Relaxed structures from a DFT study of P on B's site at the B core of the 30° Shockley partial in BAs (F-43m)

They can include metastable forms and reference structures, such as a clean host or a free molecule. Learned potentials proposed many of the starting structures, and made any amorphous part.

The defect in the dipole's cell (As288B287P, charge +2), relaxed in r2SCAN:
576
Lattice="18.0959 -16.6167 0.8433 17.1672 16.6167 -0.6945 0 0 13.5337" pbc="T T T"
As 10.554 7.945 -0.266
B 12.53 8.629 -0.168
B 24.255 8.64 -0.212
B 14.577 3.105 -0.057
As 14.526 5.176 -0.113
As 20.393 5.181 -0.093
B 16.481 5.865 -0.091
B 22.331 5.879 -0.139
As 16.464 7.936 -0.104
As 22.315 7.94 -0.147
B 18.418 8.625 -0.1
As 12.55 10.712 -0.148
As 18.425 10.695 -0.077
B 14.525 11.394 -0.085
B 20.377 11.383 -0.096
As 18.503 2.414 -0.02
B 20.437 3.113 -0.048
As 14.578 13.469 -0.017
As 20.403 13.454 -0.041
B 16.551 14.167 0.007
As 16.659 -0.352 0.088
B 12.799 0.333 0.077
B 18.588 0.343 0.066
B 22.646 -2.413 0.218
As 10.906 -0.386 0.152
B 10.94 -2.471 0.256
As 24.709 -5.861 0.378
B 9.051 -5.301 0.401
As 9.053 -3.281 0.397
As 26.686 -3.029 0.413
As 7.089 -5.934 0.498
B 26.686 -5.144 0.473
B 5.176 -2.474 0.607
As 5.228 -0.372 0.741
B 28.719 -2.432 0.766
B 3.345 0.352 0.827
As 34.783 -0.355 0.971
B 32.866 0.358 1.018
As 3.549 2.435 1.007
As 29.045 -0.375 1.1
B 5.554 3.11 1.083
As 5.596 5.189 1.157
B 29.156 3.207 1.28
As 29.153 5.264 1.318
B 7.582 5.851 1.32
As 27.186 2.709 1.445
B 25.245 5.918 1.445
B 9.567 8.653 1.391
As 9.649 2.364 1.499
As 11.565 5.168 1.496
As 23.315 5.201 1.541
As 13.518 7.941 1.54
As 25.237 7.968 1.451
As 21.424 2.424 1.645
B 11.608 3.09 1.564
B 23.349 3.135 1.58
As 17.467 5.175 1.61
B 13.529 5.863 1.558
B 19.413 5.866 1.599
As 19.394 7.933 1.587
B 15.482 8.628 1.583
B 21.34 8.622 1.557
As 15.497 10.702 1.608
As 21.341 10.684 1.576
B 17.459 11.392 1.625
As 8.095 -0.564 1.746
As 25.207 -0.384 1.726
B 21.521 0.354 1.729
As 15.573 2.412 1.661
B 17.516 3.105 1.659
As 17.502 13.466 1.688
B 19.459 14.162 1.677
B 17.758 -13.471 1.844
As 13.746 -0.361 1.804
As 19.59 -0.35 1.762
B 9.905 0.312 1.81
B 15.676 0.342 1.77
As 15.801 -14.168 1.851
As 17.803 -11.399 1.905
B 19.765 -10.713 1.923
As 19.779 -8.639 1.949
B 15.871 -7.941 1.945
As 15.851 -5.874 1.933
B 17.798 -5.184 1.922
As 11.913 -3.142 1.95
As 17.749 -3.114 1.873
B 13.838 -2.432 1.886
B 19.693 -2.421 1.871
B 13.93 -10.688 1.955
As 13.924 -8.626 1.975
B 21.744 -7.956 1.992
As 21.731 -5.88 1.974
B 11.946 -5.209 1.99
B 23.696 -5.194 2.037
As 23.641 -3.121 1.967
B 25.609 -2.414 2.027
As 25.695 -8.666 2.14
B 10.023 -7.977 2.077
As 10.015 -5.927 2.085
B 8.069 -2.57 2.079
As 27.679 -5.865 2.21
B 6.117 -5.253 2.214
P 27.186 0.54 2.179
As 6.129 -3.201 2.25
B 29.667 -5.212 2.379
B 6.347 0.316 2.41
As 29.718 -3.136 2.461
B 31.718 -2.446 2.529
As 2.388 -0.361 2.502
B 0.471 0.352 2.551
As 31.931 -0.357 2.705
B 30.053 0.361 2.802
As 6.557 2.384 2.768
As 30.092 2.469 2.93
B 28.172 5.929 3.038
B 8.579 3.026 3.094
As 8.579 5.135 3.058
As 26.204 5.314 3.14
As 10.555 7.946 3.119
B 26.195 3.299 3.161
B 10.555 5.849 3.152
B 22.338 5.877 3.246
As 22.318 7.94 3.236
B 12.529 8.63 3.218
B 24.262 8.63 3.173
As 12.548 10.714 3.243
As 12.619 2.401 3.305
As 24.31 2.465 3.277
B 14.572 3.102 3.329
B 20.444 3.111 3.336
As 14.523 5.174 3.271
As 20.398 5.179 3.29
B 16.479 5.864 3.292
As 16.464 7.936 3.279
B 18.419 8.626 3.283
As 18.428 10.697 3.305
B 14.523 11.395 3.303
B 20.382 11.386 3.286
As 20.418 13.458 3.339
B 18.609 0.344 3.447
B 24.334 0.375 3.418
As 18.509 2.414 3.362
As 14.572 13.471 3.377
B 16.544 14.168 3.397
As 18.708 -14.174 3.524
B 20.683 -13.477 3.549
As 16.677 -0.351 3.467
As 22.447 -0.343 3.469
B 12.74 0.332 3.482
B 14.863 -13.458 3.572
As 14.888 -11.388 3.629
As 20.736 -11.404 3.617
B 16.838 -10.703 3.609
As 16.845 -8.633 3.633
B 18.799 -7.947 3.637
As 18.782 -5.876 3.625
B 14.87 -5.188 3.626
B 20.737 -5.189 3.647
As 14.826 -3.121 3.58
As 20.685 -3.118 3.591
B 10.926 -2.459 3.643
B 16.761 -2.422 3.553
B 22.634 -2.414 3.617
As 10.809 -0.394 3.557
B 22.712 -10.726 3.679
As 11.006 -8.641 3.745
As 22.733 -8.643 3.701
B 12.948 -7.947 3.68
As 12.932 -5.886 3.671
B 24.708 -7.959 3.798
As 24.71 -5.864 3.765
B 9.027 -5.237 3.79
As 9.014 -3.17 3.789
As 26.7 -3.046 3.812
As 7.088 -5.93 3.882
B 26.688 -5.152 3.854
B 5.206 -2.478 3.988
B 28.737 -2.407 4.14
As 5.344 -0.391 4.099
B 3.417 0.343 4.182
B 27.223 0.557 4.197
As 34.76 -0.355 4.382
As 29.019 -0.337 4.446
B 32.841 0.358 4.441
As 3.563 2.429 4.382
B 5.561 3.104 4.455
As 5.601 5.186 4.535
As 27.217 2.548 4.745
B 29.142 3.2 4.652
As 29.15 5.249 4.699
B 7.584 5.85 4.702
B 9.566 8.656 4.776
As 9.622 2.354 4.889
B 11.595 3.08 4.95
As 11.559 5.162 4.881
As 23.312 5.201 4.934
B 13.526 5.859 4.942
B 25.242 5.923 4.864
As 13.517 7.937 4.924
As 25.236 7.971 4.855
B 21.338 8.62 4.94
As 25.489 -0.299 5.04
As 15.576 2.412 5.042
As 21.421 2.424 5.039
B 17.518 3.106 5.041
B 23.346 3.134 4.98
As 17.468 5.175 4.992
B 19.413 5.866 4.981
As 19.393 7.933 4.97
B 15.483 8.625 4.966
As 15.499 10.7 4.991
As 21.337 10.681 4.961
B 17.461 11.391 5.007
B 15.686 0.342 5.14
B 21.5 0.353 5.148
As 17.507 13.464 5.067
B 19.465 14.162 5.055
As 15.794 -14.168 5.247
B 17.753 -13.469 5.233
As 13.764 -0.361 5.167
As 19.578 -0.35 5.166
B 9.797 0.3 5.247
As 17.801 -11.398 5.292
B 13.924 -10.691 5.338
B 19.764 -10.709 5.309
As 19.781 -8.635 5.334
B 15.869 -7.942 5.329
As 15.85 -5.875 5.319
B 17.796 -5.185 5.308
As 11.917 -3.143 5.326
As 17.747 -3.115 5.26
As 23.672 -3.089 5.349
B 13.842 -2.432 5.264
B 19.689 -2.422 5.26
As 13.924 -8.629 5.36
B 21.747 -7.949 5.377
As 10.017 -5.93 5.449
As 21.739 -5.87 5.358
B 11.948 -5.21 5.368
B 23.706 -5.172 5.419
B 25.643 -2.361 5.398
As 25.696 -8.666 5.524
B 10.023 -7.978 5.451
B 8.043 -2.563 5.546
As 27.676 -5.86 5.598
B 6.111 -5.259 5.601
As 6.115 -3.21 5.65
B 29.659 -5.196 5.767
As 29.699 -3.113 5.853
B 31.695 -2.435 5.919
As 8.035 -0.559 5.912
As 2.419 -0.361 5.862
B 6.234 0.334 5.851
B 0.503 0.352 5.916
As 31.822 -0.344 6.116
B 29.88 0.392 6.218
As 6.531 2.396 6.162
As 30.044 2.472 6.323
As 8.574 5.137 6.444
B 28.174 5.917 6.419
B 8.568 3.032 6.482
B 26.254 3.133 6.529
As 26.239 5.214 6.513
B 10.553 5.849 6.536
As 10.554 7.946 6.501
B 22.33 5.879 6.631
As 22.315 7.94 6.62
B 12.529 8.631 6.599
B 24.254 8.641 6.556
As 12.549 10.714 6.621
As 12.628 2.402 6.684
As 18.504 2.414 6.747
As 24.338 2.447 6.659
B 14.577 3.105 6.71
B 20.438 3.113 6.722
As 14.526 5.176 6.653
As 20.393 5.181 6.674
B 16.481 5.865 6.675
As 16.464 7.936 6.662
B 18.418 8.625 6.667
As 18.425 10.695 6.69
B 14.525 11.395 6.682
B 20.377 11.383 6.67
As 20.403 13.454 6.726
As 22.545 -0.34 6.825
B 12.799 0.333 6.844
B 18.587 0.343 6.836
B 24.493 0.389 6.759
As 14.576 13.47 6.75
B 16.55 14.168 6.774
As 18.718 -14.174 6.903
B 20.691 -13.478 6.927
B 16.755 -2.423 6.938
As 10.906 -0.386 6.919
As 16.659 -0.352 6.855
B 14.835 -13.464 6.962
As 14.878 -11.393 7.014
As 20.74 -11.405 6.997
B 16.832 -10.705 6.993
As 16.844 -8.634 7.016
B 18.799 -7.945 7.021
As 18.785 -5.873 7.008
B 14.865 -5.189 7.01
B 20.742 -5.183 7.029
As 14.821 -3.12 6.964
As 20.696 -3.11 6.971
B 10.94 -2.471 7.022
B 22.65 -2.409 6.995
B 22.715 -10.728 7.061
As 10.999 -8.644 7.128
As 22.735 -8.643 7.083
B 12.943 -7.95 7.064
As 12.926 -5.887 7.055
As 24.71 -5.858 7.149
B 24.708 -7.956 7.181
B 9.051 -5.301 7.168
B 26.682 -5.137 7.24
As 9.053 -3.281 7.163
As 26.689 -3.024 7.197
As 7.089 -5.933 7.265
B 5.176 -2.474 7.374
B 28.709 -2.377 7.541
As 5.228 -0.372 7.508
B 3.346 0.353 7.594
As 34.782 -0.355 7.738
B 32.868 0.357 7.787
As 3.55 2.435 7.773
B 5.554 3.111 7.849
As 28.857 -0.297 7.923
As 5.597 5.189 7.924
B 29.115 3.193 8.061
As 29.142 5.241 8.089
B 7.582 5.852 8.087
B 25.245 5.92 8.213
As 25.237 7.967 8.217
B 9.567 8.657 8.158
As 9.649 2.364 8.266
As 27.183 2.527 8.255
B 11.608 3.09 8.331
As 11.565 5.168 8.262
As 23.316 5.2 8.308
B 13.529 5.864 8.325
As 13.518 7.941 8.307
B 15.482 8.628 8.35
B 21.34 8.623 8.323
As 21.34 10.685 8.342
As 15.572 2.412 8.428
As 21.427 2.424 8.413
B 17.516 3.106 8.426
B 23.35 3.134 8.352
As 17.467 5.175 8.377
B 19.412 5.867 8.366
As 19.393 7.934 8.354
As 15.497 10.703 8.374
B 17.459 11.392 8.392
B 19.459 14.162 8.444
As 8.095 -0.564 8.513
As 19.593 -0.349 8.528
As 25.396 -0.295 8.523
B 15.675 0.342 8.537
B 21.524 0.353 8.498
As 17.502 13.466 8.453
As 15.8 -14.169 8.62
B 17.757 -13.47 8.611
As 17.75 -3.114 8.64
B 19.694 -2.42 8.638
As 13.746 -0.361 8.57
B 9.905 0.313 8.576
As 17.802 -11.399 8.673
B 13.917 -10.693 8.724
B 19.765 -10.711 8.69
As 13.922 -8.631 8.742
As 19.781 -8.637 8.716
B 15.868 -7.942 8.712
As 15.851 -5.875 8.7
As 21.736 -5.873 8.741
B 17.797 -5.184 8.689
As 11.913 -3.142 8.716
As 23.664 -3.096 8.734
B 13.838 -2.432 8.653
B 10.022 -7.976 8.844
B 21.745 -7.951 8.759
B 11.946 -5.209 8.757
B 23.699 -5.175 8.804
B 8.069 -2.57 8.845
B 25.616 -2.359 8.79
As 25.696 -8.664 8.907
As 10.015 -5.927 8.851
B 27.166 0.574 8.935
As 27.679 -5.859 8.976
B 6.116 -5.253 8.98
As 6.129 -3.201 9.017
B 29.665 -5.198 9.142
As 29.711 -3.118 9.215
B 6.348 0.316 9.177
B 31.714 -2.441 9.292
As 2.389 -0.361 9.268
B 0.472 0.352 9.315
As 31.911 -0.355 9.459
B 30.036 0.355 9.534
As 6.557 2.384 9.534
As 30.088 2.459 9.687
As 8.579 5.136 9.824
B 28.167 5.93 9.799
B 8.579 3.026 9.861
B 26.202 3.295 9.899
As 26.206 5.298 9.896
B 10.555 5.85 9.918
As 10.555 7.947 9.884
B 24.262 8.632 9.937
As 24.321 2.462 10.042
As 14.523 5.174 10.037
B 22.336 5.879 10.01
As 16.464 7.936 10.045
As 22.317 7.94 10.002
B 12.529 8.632 9.983
B 18.419 8.626 10.05
As 12.547 10.716 10.003
As 12.619 2.401 10.072
As 18.509 2.415 10.128
B 14.572 3.102 10.096
B 20.443 3.112 10.1
As 20.397 5.18 10.056
B 16.479 5.865 10.059
As 18.428 10.697 10.072
B 14.522 11.396 10.069
B 20.382 11.386 10.053
As 14.572 13.471 10.136
As 20.418 13.458 10.106
As 16.676 -0.351 10.233
As 22.47 -0.337 10.223
B 12.74 0.332 10.248
B 18.607 0.345 10.211
B 24.353 0.373 10.153
B 16.544 14.167 10.163
As 18.709 -14.174 10.29
B 14.854 -13.458 10.337
B 20.683 -13.476 10.316
As 14.826 -3.121 10.346
B 16.761 -2.422 10.319
As 10.809 -0.394 10.323
As 14.885 -11.39 10.393
As 20.736 -11.404 10.383
B 16.835 -10.703 10.375
B 22.713 -10.724 10.446
As 16.845 -8.633 10.399
B 12.946 -7.947 10.446
B 18.799 -7.945 10.403
As 12.932 -5.886 10.437
As 18.783 -5.874 10.391
B 14.87 -5.188 10.392
B 20.738 -5.186 10.412
As 20.69 -3.114 10.355
B 10.926 -2.459 10.41
B 22.637 -2.407 10.377
As 11.005 -8.644 10.51
As 22.734 -8.641 10.467
As 24.712 -5.859 10.529
B 24.708 -7.955 10.564
As 7.087 -5.929 10.649
B 9.027 -5.236 10.557
B 26.688 -5.143 10.619
As 9.014 -3.17 10.556
As 26.702 -3.036 10.564
B 5.206 -2.478 10.755
B 27.23 0.569 10.762
B 28.736 -2.397 10.898
As 5.344 -0.391 10.866
B 3.416 0.343 10.948
As 34.759 -0.356 11.145
As 3.563 2.429 11.148
As 28.989 -0.321 11.163
B 32.841 0.358 11.185
B 5.561 3.104 11.222
As 5.601 5.186 11.301
B 29.136 3.206 11.401
As 27.219 2.521 11.466
As 29.149 5.249 11.456
B 7.584 5.85 11.468
B 9.566 8.655 11.543
As 11.559 5.162 11.647
B 25.24 5.926 11.611
As 25.236 7.972 11.619
As 9.622 2.354 11.656
B 11.595 3.08 11.717
B 23.342 3.138 11.73
As 23.311 5.203 11.697
B 13.526 5.859 11.709
B 19.413 5.866 11.747
As 13.517 7.938 11.689
As 19.393 7.933 11.737
B 15.482 8.625 11.733
B 21.338 8.621 11.706
As 21.337 10.681 11.728
As 25.522 -0.285 11.766
As 15.576 2.412 11.808
As 21.42 2.426 11.801
B 17.518 3.106 11.807
As 17.468 5.175 11.759
As 15.498 10.7 11.756
B 17.461 11.391 11.774
As 17.507 13.464 11.833
B 19.465 14.162 11.822
As 13.764 -0.36 11.934
As 19.577 -0.35 11.928
B 15.686 0.342 11.907
B 21.497 0.355 11.892
As 15.796 -14.168 12.006
B 17.754 -13.469 11.999
As 17.747 -3.115 12.025
B 13.842 -2.432 12.03
B 19.689 -2.421 12.022
B 9.797 0.3 12.014
As 17.801 -11.398 12.057
B 13.923 -10.688 12.101
B 19.764 -10.709 12.075
As 13.924 -8.628 12.124
As 19.781 -8.635 12.1
B 15.869 -7.941 12.095
B 21.747 -7.948 12.143
As 15.851 -5.874 12.085
As 21.74 -5.869 12.123
B 11.948 -5.209 12.134
B 17.796 -5.184 12.073
As 11.917 -3.143 12.092
As 23.675 -3.086 12.108
B 25.64 -2.347 12.146
B 10.023 -7.977 12.215
As 10.017 -5.929 12.215
B 23.706 -5.17 12.183
As 25.696 -8.666 12.289
B 8.043 -2.563 12.313
As 27.676 -5.861 12.359
B 6.112 -5.259 12.368
As 6.115 -3.21 12.417
B 29.661 -5.202 12.53
As 29.706 -3.12 12.595
As 2.418 -0.361 12.629
B 6.234 0.334 12.618
B 31.699 -2.44 12.682
As 8.035 -0.559 12.679
B 0.501 0.352 12.681
As 31.837 -0.348 12.867
B 29.898 0.406 12.904
As 6.531 2.396 12.929
As 30.051 2.481 13.062
B 8.568 3.031 13.249
B 26.243 3.141 13.227
As 8.574 5.137 13.21
B 28.178 5.92 13.177
As 26.236 5.231 13.267
B 10.553 5.849 13.302
As 24.329 2.453 13.413
B 24.473 0.396 13.457
As 12.628 2.402 13.452
As 22.523 -0.341 13.575
As 18.718 -14.174 13.669
B 14.842 -13.462 13.723
B 20.691 -13.478 13.694
As 14.821 -3.12 13.731
As 20.692 -3.112 13.735
B 16.756 -2.423 13.704
As 14.881 -11.391 13.775
As 20.74 -11.405 13.763
B 16.834 -10.705 13.759
B 22.716 -10.729 13.827
As 16.844 -8.633 13.782
As 22.734 -8.644 13.849
B 12.945 -7.949 13.829
B 18.799 -7.946 13.787
As 12.926 -5.886 13.821
As 18.784 -5.874 13.773
B 14.866 -5.188 13.776
B 20.741 -5.186 13.794
As 11 -8.64 13.893
B 24.709 -7.958 13.946
